Calculated properties

## ZrSi2 (Cmcm, No. 63), vacancy-mediated migration of antimony, substitutional on the Si site, bound to V_Si, lattice parameters c < a < b
PBEsol on r2SCAN geometries results
remark: not checked against measurements
impurity–vacancy binding energy (positive if attractive): 0.23 eV

## monoclinic HfO2 (P2_1/c, No. 14), Ta_Hf-C_O pair, charge -2, spin 1/2, on the O site with 4 Hf at a mean 2.20 Å, about C1 symmetry, nucleus: Ta with 1 C at 2.03 Å and 6 O at 2.08 to 2.28 Å, part of the defect and with the most spin
PBEsol on HSE06 geometries results
spin density integrated over the atom's Voronoi cell: 0.423 electrons